First-principles data

MACE-MPA-0 (machine-learned potential) predicts that Rh2AgAuP4O16 (C2/m) (remark: doubtful: the cell and its end members may not have kept one structure) has an energy of mixing from RhAgP2O8 and RhAuP2O8 in the C2/m structure of -0.545 meV/atom.